First-principles data

Task: estimate the LAK result for silicon carbide (space group #8).
Answer: N(E) within ~0.4 eV of E_F 0.103 states/eV per atom

Q: What does GFN1-xTB (tight binding) give for a neutral Si-on-Ge antisite (site 5 of 5) in SnGe5Si2 (space group P3m1) (32-atom cell)?
A: The N(E) within ~0.4 eV of E_F is 0.106 states/eV per atom.

Q: What does r²SCAN give for a neutral platinum self-interstitial (Pt(i)) in PtCo2Si6 (space group #71) (36-atom simulation cell)?
A: The N(E) within ~0.4 eV of E_F is 0.207 states/eV per atom.

Task: estimate the GGA-PBE result for the (110) surface of L10 FePt (space group P4/mmm) (7.6 Å film) (remark: doubtful).
Answer: near-E_F spin polarization -51.68 %

Task: estimate the SevenNet-0 (machine-learned potential) result for the TiCoNi2Al2(11-20) surface (space group #156) (8.2 Å slab).
Answer: surface energy 1.45 J/m²

Task: estimate the GGA-PBEsol result for Zr2SiGeO8 (space group I-4).
Answer: orientationally averaged electronic relative permittivity ε_r,∞ 4.758, direction-averaged n(0) 2.181 and birefringence (n_e − n_o) -0.037

Q: What does PET-OMAD-S (machine-learned potential) give for the neutral niobium vacancy (V(Nb)) in C11b niobium disilicide (space group #139) (27-atom cell, Si-rich growth conditions)?
A: The E_form is 2.63 eV.

Task: estimate the vdW-DF-C09 result for CuPt-ordered In2AsSb (space group #160) (remark: doubtful: it includes the strain energy of another functional's geometry).
Answer: formation enthalpy -0.08 eV per atom